Computed values

According to PBEsol, Ga3AlSb2As2 in No. 25 has a shear modulus (Hill average) of 33.46 GPa, a Young's modulus (Hill average) of 84.38 GPa, a Poisson's ratio (Hill average) of 0.261, a Vickers hardness (empirical estimate) of 5.052 GPa, a longitudinal speed of sound in a polycrystal of 4.504 km/s and a transverse speed of sound in a polycrystal of 2.562 km/s. According to PET-OMat-S (machine-learned potential), Ag3TeSe3Br in No. 160 has a shear modulus (Hill average) of 10.64 GPa, a Young's modulus (Hill average) of 28.51 GPa, an elastic constant C11 of 49.72 GPa, an elastic constant C12 of 25.09 GPa, an elastic constant C13 of 17.94 GPa and an elastic constant C33 of 46.79 GPa. At the vdW-DF-C09 level, Al2NP in R3m shows a shear modulus (Hill average) of 55.28 GPa, a Young's modulus (Hill average) of 141.9 GPa, an elastic constant C11 of 179.6 GPa, an elastic constant C12 of 60.46 GPa, an elastic constant C13 of 63.51 GPa and an elastic constant C33 of 265.4 GPa. According to PET-OMat-S (machine-learned potential), LaIn2HgSi in I4mm has a shear modulus (Hill average) of 10.63 GPa, a Young's modulus (Hill average) of 29.78 GPa, an elastic constant C11 of 71.41 GPa, an elastic constant C12 of 47.47 GPa, an elastic constant C13 of 36.26 GPa and an elastic constant C33 of 68.34 GPa. At the PET-MAD-S 1.6 (machine-learned potential) level, CaTlAlS4 in No. 63 shows a shear modulus (Hill average) of 18.21 GPa, a Young's modulus (Hill average) of 49.06 GPa, a Poisson's ratio (Hill average) of 0.347, a longitudinal speed of sound in a polycrystal of 4.492 km/s, a transverse speed of sound in a polycrystal of 2.173 km/s and an elastic Debye temperature of 250.1 K. According to PET-OMat-S (machine-learned potential), Ba2Ni3Ga in No. 25 has a shear modulus (Hill average) of 19.22 GPa, a Young's modulus (Hill average) of 50.87 GPa, a Poisson's ratio (Hill average) of 0.323, a longitudinal speed of sound in a polycrystal of 3.488 km/s, a transverse speed of sound in a polycrystal of 1.784 km/s and an elastic Debye temperature of 206.7 K. According to MACE-MPA-0 (machine-learned potential), Ruddlesden-Popper Ba4Pb3O10 has a shear modulus (Hill average) of 46.25 GPa, a Young's modulus (Hill average) of 117.8 GPa, an elastic constant C11 of 158.8 GPa, an elastic constant C12 of 39.09 GPa, an elastic constant C13 of 53.06 GPa and an elastic constant C33 of 174.7 GPa. According to PET-OMat-S (machine-learned potential), TaAgZn2 in No. 99 has a shear modulus (Hill average) of 43.64 GPa, a Young's modulus (Hill average) of 115.9 GPa, an elastic constant C11 of 185.8 GPa, an elastic constant C12 of 73.98 GPa, an elastic constant C13 of 98.21 GPa and an elastic constant C33 of 117.9 GPa. According to PBEsol, AlVO4 in No. 216 has a shear modulus (Hill average) of 22.45 GPa, a Young's modulus (Hill average) of 62.54 GPa, an elastic constant C11 of 115.9 GPa, an elastic constant C12 of 88.00 GPa and an elastic constant C44 of 30.91 GPa. According to PET-MAD-S 1.6 (machine-learned potential), Ag3C3N3Te2S in No. 8 has a shear modulus (Hill average) of 5.01 GPa, a Young's modulus (Hill average) of 14.05 GPa, a highest zone-centre vibration of the computed cell of 2177 cm⁻¹, an energy of mixing from AgCNS and AgCNTe in the R3m structure of 4.461 meV/atom, a Poisson's ratio (Hill average) of 0.402 and a longitudinal speed of sound in a polycrystal of 2.944 km/s. At the PET-OMAD-S (machine-learned potential) level, NbPtGe in No. 186 shows a shear modulus (Hill average) of 58.48 GPa, a Young's modulus (Hill average) of 159.0 GPa, an elastic constant C11 of 299.1 GPa, an elastic constant C12 of 207.2 GPa, an elastic constant C13 of 133.8 GPa and an elastic constant C33 of 214.7 GPa. According to PET-OMat-S (machine-learned potential), Ca2YS3 in No. 164 has a shear modulus (Hill average) of 44.45 GPa, a Young's modulus (Hill average) of 109.5 GPa, an elastic constant C11 of 123.9 GPa, an elastic constant C12 of 34.67 GPa, an elastic constant C13 of 44.67 GPa and an elastic constant C33 of 115.0 GPa. According to PET-OMAD-S (machine-learned potential), SrCu2SiAs in No. 107 has a shear modulus (Hill average) of 49.66 GPa, a Young's modulus (Hill average) of 124.1 GPa, an elastic constant C11 of 157.4 GPa, an elastic constant C12 of 30.22 GPa, an elastic constant C13 of 55.88 GPa and an elastic constant C33 of 143.0 GPa. According to PET-OMat-S (machine-learned potential), Ga4AlN2As3 in No. 160 has a shear modulus (Hill average) of 39.82 GPa, a Young's modulus (Hill average) of 102.4 GPa, an elastic constant C11 of 127.1 GPa, an elastic constant C12 of 53.38 GPa, an elastic constant C13 of 44.47 GPa and an elastic constant C33 of 182.4 GPa. At the SevenNet-0 (machine-learned potential) level, Ta3Mn3Ir3AlTl2 in No. 44 shows a shear modulus (Hill average) of 28.41 GPa, a Young's modulus (Hill average) of 80.36 GPa, a highest zone-centre vibration of the computed cell of 368.9 cm⁻¹, an energy of mixing from TaMnIrAl and TaMnIrTl in the F-43m structure of -14.94 meV/atom, a Poisson's ratio (Hill average) of 0.414 and a longitudinal speed of sound in a polycrystal of 3.613 km/s. According to PET-OMAD-S (machine-learned potential), Ga5P3Sb2 in No. 119 has a shear modulus (Hill average) of 35.39 GPa, a Young's modulus (Hill average) of 89.83 GPa, an elastic constant C11 of 119.3 GPa, an elastic constant C12 of 27.25 GPa, an elastic constant C13 of 49.11 GPa and an elastic constant C33 of 94.60 GPa. At the PET-OMAD-S (machine-learned potential) level, Ga5PAsSb3 in No. 44 shows a shear modulus (Hill average) of 30.67 GPa, a Young's modulus (Hill average) of 77.75 GPa, a Poisson's ratio (Hill average) of 0.268, a Vickers hardness (empirical estimate) of 4.631 GPa, a longitudinal speed of sound in a polycrystal of 4.253 km/s and a transverse speed of sound in a polycrystal of 2.395 km/s. At the PET-OMat-S+D3(BJ) (machine-learned potential) level, Hf2Sn3S4Se6 in P3m1 shows a shear modulus (Hill average) of 18.83 GPa, a Young's modulus (Hill average) of 48.11 GPa, an elastic constant C11 of 118.1 GPa, an elastic constant C12 of 31.97 GPa, an elastic constant C13 of 14.02 GPa and an elastic constant C33 of 33.30 GPa. At the PET-OMat-S (machine-learned potential) level, MgYZn2In in I-4m2 shows a shear modulus (Hill average) of 16.55 GPa, a Young's modulus (Hill average) of 45.41 GPa, an elastic constant C11 of 66.20 GPa, an elastic constant C12 of 63.84 GPa, an elastic constant C13 of 43.21 GPa and an elastic constant C33 of 102.2 GPa. At the SevenNet-l3i5 (machine-learned potential) level, RbAlTe2 in No. 15 shows a shear modulus (Hill average) of 4.02 GPa, a Young's modulus (Hill average) of 10.49 GPa, a Poisson's ratio (Hill average) of 0.305, a longitudinal speed of sound in a polycrystal of 1.962 km/s, a transverse speed of sound in a polycrystal of 1.039 km/s and an elastic Debye temperature of 100.2 K. At the PBEsol level, sulvanite-type Cu3VTe4 shows a shear modulus (Hill average) of 20.39 GPa, a Young's modulus (Hill average) of 51.36 GPa, an elastic constant C11 of 63.72 GPa, an elastic constant C12 of 21.60 GPa and an elastic constant C44 of 19.95 GPa. At the PBEsol level, MgPt6Zn in No. 225 shows a shear modulus (Hill average) of 89.36 GPa, a Young's modulus (Hill average) of 237.2 GPa, an elastic constant C11 of 306.2 GPa, an elastic constant C12 of 190.7 GPa, an elastic constant C44 of 119.7 GPa and a Poisson's ratio (Hill average) of 0.328. At the MACE-MPA-0 (machine-learned potential) level, Sc3Pt2Mg in No. 123 shows a shear modulus (Hill average) of 30.74 GPa, a Young's modulus (Hill average) of 80.40 GPa, an elastic constant C11 of 128.8 GPa, an elastic constant C12 of 81.39 GPa, an elastic constant C13 of 58.59 GPa and an elastic constant C33 of 60.10 GPa. At the MACE-MPA-0 (machine-learned potential) level, Cd3Mg2S4Se in No. 160 shows a shear modulus (Hill average) of 14.88 GPa, a Young's modulus (Hill average) of 40.59 GPa, an elastic constant C11 of 75.78 GPa, an elastic constant C12 of 39.38 GPa, an elastic constant C13 of 33.80 GPa and an elastic constant C33 of 82.95 GPa. Measurements on CaZrO3 (Pnma) find a Young's modulus of 180 GPa (ceramic). At the SevenNet-0+D3(BJ) (machine-learned potential) level, CaZrO3 in R3c shows a shear modulus (Hill average) of 67.03 GPa, a Young's modulus (Hill average) of 174.4 GPa, an elastic constant C11 of 263.9 GPa, an elastic constant C12 of 123.0 GPa, an elastic constant C13 of 97.39 GPa and an elastic constant C33 of 182.3 GPa. At the PET-MAD-S 1.6 (machine-learned potential) level, NbMo2Si6 in No. 21 shows a shear modulus (Hill average) of 140.5 GPa, a Young's modulus (Hill average) of 330.1 GPa, a Poisson's ratio (Hill average) of 0.175, a longitudinal speed of sound in a polycrystal of 7.625 km/s, a transverse speed of sound in a polycrystal of 4.785 km/s and an elastic Debye temperature of 656.6 K. At the PET-MAD-S 1.6 (machine-learned potential) level, MoWRh4Cu2 in Cmmm shows a shear modulus (Hill average) of 87.06 GPa, a Young's modulus (Hill average) of 232.5 GPa, a highest zone-centre vibration of the computed cell of 247.0 cm⁻¹, an energy of mixing from WRh2Cu and MoRh2Cu in the I4/mmm structure of -0.220 meV/atom, a Poisson's ratio (Hill average) of 0.335 and a longitudinal speed of sound in a polycrystal of 5.319 km/s. At the PET-OMat-S+D3(BJ) (machine-learned potential) level, In3GaAs2Sb2 in No. 8 shows a shear modulus (Hill average) of 23.60 GPa, a Young's modulus (Hill average) of 60.99 GPa, a Poisson's ratio (Hill average) of 0.292, a Vickers hardness (empirical estimate) of 3.564 GPa, a longitudinal speed of sound in a polycrystal of 3.802 km/s and a transverse speed of sound in a polycrystal of 2.061 km/s. At the PET-OMAD-S (machine-learned potential) level, HgCd4SSe4 in No. 160 shows a shear modulus (Hill average) of 14.45 GPa, a Young's modulus (Hill average) of 39.71 GPa, an elastic constant C11 of 76.98 GPa, an elastic constant C12 of 42.57 GPa, an elastic constant C13 of 37.86 GPa and an elastic constant C33 of 82.03 GPa. At the PET-MAD-S 1.6 (machine-learned potential) level, Mg2Zn5O7 in No. 160 shows a shear modulus (Hill average) of 42.75 GPa, a Young's modulus (Hill average) of 116.4 GPa, an elastic constant C11 of 220.4 GPa, an elastic constant C12 of 109.9 GPa, an elastic constant C13 of 91.17 GPa and an elastic constant C33 of 235.5 GPa. According to Stillinger-Weber (force field), HgZnSTe in No. 24 has a shear modulus (Hill average) of 23.98 GPa, a Young's modulus (Hill average) of 64.11 GPa, a Poisson's ratio (Hill average) of 0.337, a longitudinal speed of sound in a polycrystal of 3.817 km/s, a transverse speed of sound in a polycrystal of 1.895 km/s and an elastic Debye temperature of 212.5 K. At the LDA level, Ga2SnTe in No. 122 shows a shear modulus (Hill average) of 26.74 GPa, a Young's modulus (Hill average) of 67.56 GPa, an elastic constant C11 of 71.70 GPa, an elastic constant C12 of 36.78 GPa, an elastic constant C13 of 34.38 GPa and an elastic constant C33 of 73.02 GPa.